Calculated properties

a-InGaZnO₄ (low density, 5.53 g/cc), O atom (bonded to 2 In and 1 Zn; 2.71 Å from the defect) at an O vacancy holding one H (charge -1; as H on metal; the missing O was bonded to 1 In and 2 Ga; nearest metals Ga at 1.6 Å, In at 2.1 Å, Ga at 2.5 Å, Zn at 3.4 Å and In at 3.5 Å) / r2SCAN meta-GGA (remark: not checked against measurements; a learned potential made the glass; metals trap two of the electrons, and in HSE06 such forms are almost never as stable as charge +1; includes a lasting rearrangement of the glass; without the cell's charged background, about 0.2 eV higher per unit of positive charge; with the core hole its sign may differ) / initial-state O 1s binding-energy shift (relative to its element's mean in the defect-free film): -0.26 eV / initial-state O 1s binding-energy shift (relative to the same atom without the defect): -0.20 eV